Q: What does SCAN give for Ca2Hg3Ge (R-3m) (remark: doubtful: it includes the strain energy of another functional's geometry)?
A: The enthalpy of formation is -0.4 eV per atom.

Q: What does PET-OMAD-S (machine-learned potential) give for NaPt2S3 (R-3m, no. 166)?
A: The enthalpy of formation is -0.6 eV per atom.

Task: estimate the PW91 result for LaFeO2S (P4/mmm, no. 123) (remark: doubtful: it includes the strain energy of another functional's geometry).
Answer: enthalpy of formation -1.8 eV per atom

Task: estimate the MACE-MPA-0 (machine-learned potential) result for SrSc2PbO6 (R32, no. 155).
Answer: enthalpy of formation -2.7 eV per atom